## a-InGaZnO4, O atom (bonded to 1 Ga and 3 Zn; to 1 In, 1 Ga and 3 Zn without the defect; 3.18 Å from the defect) at an O vacancy (charge 0; the missing O was bonded to 1 Ga and 3 Zn; nearest metals Zn at 1.7 Å, Zn at 1.8 Å, Ga at 1.8 Å, Zn at 2.6 Å and In at 3.4 Å)
HSE06 on r²SCAN geometries results
remark: such values missed their lab check; a learned potential made the glass; the sign means little, as η is near 1
C_Q(¹⁷O): -2.38 MHz